Simulation summary

anti-Ruddlesden-Popper Ca4Sb2O (I4/mmm)
functional: an optimally tuned hybrid with spin-orbit coupling
calculated band gap: 1.72 eV

NbOI2 (C2)
functional: DFT (r2SCAN)
energy of formation: -1.46 eV/atom

trigonal K1 Nb6 S8 (P-3)
functional: r2SCAN+rVV10
density: 5.18 g/cm³
energy above competing phases: -72 meV/atom
cohesive energy: 5.79 eV/atom
states at Fermi level: 0.14 per eV per atom

skutterudite cobalt triarsenide
functional: DFT (r2SCAN)
mean lattice thermal conductivity with one isotope of each element at 300 K by the Boltzmann equation in r2SCAN: 23.49 W/(m K)
share of the heat-carrying phonons' scattering that is by four-phonon collisions at 300 K by the Boltzmann equation in r2SCAN: 4 %

orthorhombic Er2 Ni1 Sn6 (Cmmm)
functional: DFT (r2SCAN)
volume: 23.8 Å³/atom

Li2TiO3 (Imm2)
functional: hybrid DFT (HSE06)
calculated least direct gap: 4.37 eV

rhombohedral Cu8 Li15 Sn6 (R-3m)
functional: DFT (r2SCAN)
density: 5.05 g/cm³
energy above competing phases: 52 meV/atom
cohesive energy: 2.83 eV/atom
states at Fermi level: 0.29 per eV per atom

rhombohedral B2 Ba1 O6 Sn1 (R-3)
functional: DFT (r2SCAN)
shear modulus: 43 GPa
Young's modulus: 114 GPa

orthorhombic Au1 Ba1 Li8 (Pmmm)
functional: r2SCAN+rVV10
net moment: 0.00 μB/atom

rhombohedral octalithium stannate (R-3)
functional: a fit to the RPA's screening (on r2SCAN's bands)
inverse range of the screening: 1.39 Å⁻¹

orthorhombic Ba3 Bi2 Pd2 S1 (Cmcm)
functional: DFT (r2SCAN)
spin polarisation of the current, negative for the minority spin: 0.0 %
lowest plasma frequency of any direction: 1.18 eV
highest plasma frequency of any direction: 2.81 eV
resistivity times mean free path: 47.0 10⁻¹⁶ Ω m²
resistivity times mean free path, along the best axis: 29.2 10⁻¹⁶ Ω m²
resistivity times mean free path, along the worst axis: 105.5 10⁻¹⁶ Ω m²

2H-LiNbSe2 (P63/mmc)
functional: r2SCAN+rVV10
calculated Kane energy of the transition across the least direct gap: 2.64 eV